{"formula": "MgPdAu6", "sg": "I4/mmm", "case": "-0.8% biaxial strain in the (001) plane", "xc": "DFT-r2SCAN", "near-Fermi-level density of states (DOS, window half-width ≈ 0.2 eV) [states/eV per atom]": 0.286, "average of the two in-plane principal stresses (tension taken as positive) [GPa]": -0.762}
{"formula": "TiIr4Al3", "sg": "P4/mmm", "xc": "DFT-r2SCAN", "near-Fermi-level density of states (DOS, window half-width ≈ 0.2 eV) [states/eV per atom]": 0.195}
{"formula": "Ge2C3", "sg": "R3m", "case": "under 2 GPa pressure", "xc": "SCAN", "near-Fermi-level density of states (DOS, window half-width ≈ 0.2 eV) [states/eV per atom]": 0.136}
{"formula": "ZrInAl2", "sg": "P4/mmm", "xc": "DFT (LDA)", "near-Fermi-level density of states (DOS, window half-width ≈ 0.2 eV) [states/eV per atom]": 0.498}
{"formula": "NbNi2", "sg": "Immm", "case": "under +2.4% shear between [001] and [100]", "xc": "DFT-r2SCAN", "near-Fermi-level density of states (DOS, window half-width ≈ 0.2 eV) [states/eV per atom]": 0.701, "average Fermi velocity [10⁵ m/s]": 3.966, "strain energy Es [meV atom⁻¹]": 1.164, "σ_shear [GPa]": 1.160}
{"formula": "Zr2Ni3", "sg": "Cmce", "xc": "OFR2", "near-Fermi-level density of states (DOS, window half-width ≈ 0.2 eV) [states/eV per atom]": 1.072}
{"formula": "Nb2C", "sg": "P-3m1", "case": "under +1.2% shear between [1-100] and [11-20]", "xc": "MS-PBEl", "near-Fermi-level density of states (DOS, window half-width ≈ 0.2 eV) [states/eV per atom]": 0.396, "average Fermi velocity [10⁵ m/s]": 3.084, "strain energy Es [meV atom⁻¹]": 0.847, "σ_shear [GPa]": 1.613}
{"formula": "Hf3Ta2Co2", "sg": "C2/m", "case": "under 8 GPa pressure", "xc": "DFT-PBEsol", "near-Fermi-level density of states (DOS, window half-width ≈ 0.2 eV) [states/eV per atom]": 0.768}
{"formula": "Pt2Ti3Si4", "sg": "P3m1", "xc": "mBEEF", "near-Fermi-level density of states (DOS, window half-width ≈ 0.2 eV) [states/eV per atom]": 0.815}
{"formula": "3R-NbS2", "sg": "R3m", "case": "at 1 GPa", "xc": "rev-vdW-DF2", "near-Fermi-level density of states (DOS, window half-width ≈ 0.2 eV) [states/eV per atom]": 0.924, "average Fermi velocity [10⁵ m/s]": 2.342}
{"formula": "Ta5Ag3", "sg": "C2/m", "case": "(010) biaxial strain, ε = -0.8%", "xc": "DFT-r2SCAN", "near-Fermi-level density of states (DOS, window half-width ≈ 0.2 eV) [states/eV per atom]": 0.802, "strain energy Es [meV atom⁻¹]": 2.102, "average of the two in-plane principal stresses (tension taken as positive) [GPa]": -2.428}
{"formula": "Hf4RhCu", "sg": "Cmmm", "xc": "DFT-PBEsol", "near-Fermi-level density of states (DOS, window half-width ≈ 0.2 eV) [states/eV per atom]": 0.540}
{"formula": "Pd2Ni", "sg": "P-3m1", "xc": "vdW-DF2", "near-Fermi-level density of states (DOS, window half-width ≈ 0.2 eV) [states/eV per atom]": 1.498, "average Fermi velocity [10⁵ m/s]": 2.490, "spin polarization near EF [%]": -76.97, "maximum local spin moment [Bohr magnetons]": 0.922}
{"formula": "Cu8AgAu", "sg": "P2/m", "xc": "DFT-PBEsol", "near-Fermi-level density of states (DOS, window half-width ≈ 0.2 eV) [states/eV per atom]": 0.286}
{"formula": "RbAuF4", "sg": "P4/mmm", "case": "under 10 GPa pressure", "xc": "DFT-r2SCAN", "near-Fermi-level density of states (DOS, window half-width ≈ 0.2 eV) [states/eV per atom]": 0.145}
{"formula": "Sc4PtNi2Al", "sg": "R-3m", "case": "(0001) biaxial strain, ε = -1.5%", "xc": "DFT-r2SCAN", "near-Fermi-level density of states (DOS, window half-width ≈ 0.2 eV) [states/eV per atom]": 0.609, "strain energy Es [meV atom⁻¹]": 4.732, "average of the two in-plane principal stresses (tension taken as positive) [GPa]": -2.973}
{"formula": "Cu3In2Sb", "sg": "P4/mmm", "xc": "DFT-HSE06", "near-Fermi-level density of states (DOS, window half-width ≈ 0.2 eV) [states/eV per atom]": 0.284}
{"formula": "BaO4", "sg": "P2/m", "case": "on the lattice of SrO4", "xc": "r2SCAN+D3(BJ)", "remark": "doubtful: a missing or small moment may come from starting with too little spin, or none", "near-Fermi-level density of states (DOS, window half-width ≈ 0.2 eV) [states/eV per atom]": 1.160}
{"formula": "PtNiF2", "sg": "R-3m", "case": "+1.2% biaxial strain in the (0001) plane", "xc": "r2SCAN+rVV10", "near-Fermi-level density of states (DOS, window half-width ≈ 0.2 eV) [states/eV per atom]": 0.564, "average Fermi velocity [10⁵ m/s]": 3.302, "spin polarization near EF [%]": 2.10, "maximum local spin moment [Bohr magnetons]": 1.701, "strain energy Es [meV atom⁻¹]": 2.666, "average of the two in-plane principal stresses (tension taken as positive) [GPa]": 2.660}
{"formula": "Nb4Cu3", "sg": "P6/mmm", "xc": "r2SCAN+D3(BJ)-ATM", "near-Fermi-level density of states (DOS, window half-width ≈ 0.2 eV) [states/eV per atom]": 0.844}
{"formula": "Ti3Sn", "sg": "Pm-3m", "case": "(001) biaxial strain, ε = +1.6%", "xc": "vdW-DF2", "remark": "doubtful: the average over energy may be far from the value at the Fermi level itself, and can even change the other way", "near-Fermi-level density of states (DOS, window half-width ≈ 0.2 eV) [states/eV per atom]": 1.638}
{"formula": "Nb3Ni2", "sg": "P6_3/mmc", "xc": "DFT (LDA)", "near-Fermi-level density of states (DOS, window half-width ≈ 0.2 eV) [states/eV per atom]": 1.290}
{"formula": "MnPtP", "sg": "P4/nmm", "xc": "BEEF-vdW", "near-Fermi-level density of states (DOS, window half-width ≈ 0.2 eV) [states/eV per atom]": 0.660, "spin polarization near EF [%]": -33.13, "maximum local spin moment [Bohr magnetons]": 2.272, "magnetocrystalline anisotropy energy (MAE, easy axis positive) [meV atom⁻¹]": -0.344, "magnetocrystalline anisotropy constant K (K > 0 for an easy axis) [MJ/m³]": -4.061, "orbital magnetic moment of the most magnetic element [Bohr magnetons]": 0.016}
{"formula": "Sr2RuAlO6", "sg": "Fm-3m", "case": "+2% biaxial strain in the (001) plane, other dimensions held", "xc": "DFT (LDA)", "remark": "not the ground state", "near-Fermi-level density of states (DOS, window half-width ≈ 0.2 eV) [states/eV per atom]": 0.520, "spin polarization near EF [%]": -2.62, "maximum local spin moment [Bohr magnetons]": 1.028}
{"formula": "TiMn2In", "sg": "P4/mmm", "xc": "DFT (LDA)", "remark": "doubtful", "near-Fermi-level density of states (DOS, window half-width ≈ 0.2 eV) [states/eV per atom]": 0.561, "average Fermi velocity [10⁵ m/s]": 2.211, "spin polarization near EF [%]": -58.50, "maximum local spin moment [Bohr magnetons]": 1.834}
{"formula": "YScSe", "sg": "P4/nmm", "case": "+1.6% biaxial strain in the (001) plane, other dimensions held", "xc": "DFT-PBEsol", "near-Fermi-level density of states (DOS, window half-width ≈ 0.2 eV) [states/eV per atom]": 0.844, "strain energy Es [meV atom⁻¹]": 6.156, "average of the two in-plane principal stresses (tension taken as positive) [GPa]": 2.919}
{"formula": "NbWPtCu", "sg": "Pmm2", "case": "under 8 GPa pressure", "xc": "DFT-HSE06", "near-Fermi-level density of states (DOS, window half-width ≈ 0.2 eV) [states/eV per atom]": 0.502, "average Fermi velocity [10⁵ m/s]": 5.207}
{"formula": "Zr2Ta3NbN2", "sg": "P4mm", "case": "(001) biaxial strain, ε = +0.8%", "xc": "PBEsol+SOC", "near-Fermi-level density of states (DOS, window half-width ≈ 0.2 eV) [states/eV per atom]": 0.635}
{"formula": "Au4Ge", "sg": "I4/m", "xc": "DFT-HSE06", "near-Fermi-level density of states (DOS, window half-width ≈ 0.2 eV) [states/eV per atom]": 0.275, "Voigt–Reuss–Hill shear modulus [GPa]": 19.59, "VRH Young's modulus [GPa]": 55.91, "elastic stiffness coefficient c11 [GPa]": 149.3, "elastic stiffness coefficient c12 [GPa]": 119.0, "elastic stiffness coefficient c13 [GPa]": 119.1}
{"formula": "Ti5In4", "sg": "I4/mmm", "case": "under +6.75% shear between [100] and [001]", "xc": "DFT-r2SCAN", "near-Fermi-level density of states (DOS, window half-width ≈ 0.2 eV) [states/eV per atom]": 0.677, "strain energy Es [meV atom⁻¹]": 20.36, "σ_shear [GPa]": 4.954}
{"formula": "NiSnBi", "sg": "R-3m", "xc": "rVV10", "near-Fermi-level density of states (DOS, window half-width ≈ 0.2 eV) [states/eV per atom]": 0.412, "Voigt–Reuss–Hill shear modulus [GPa]": 17.83, "VRH Young's modulus [GPa]": 48.17, "elastic stiffness coefficient c11 [GPa]": 99.72, "elastic stiffness coefficient c12 [GPa]": 42.91, "elastic stiffness coefficient c13 [GPa]": 39.62}
{"formula": "Au2NiSn", "sg": "R3m", "case": "under +1.8% shear between [1-100] and [0001]", "xc": "PBEsol+SOC", "near-Fermi-level density of states (DOS, window half-width ≈ 0.2 eV) [states/eV per atom]": 0.563, "average Fermi velocity [10⁵ m/s]": 5.944}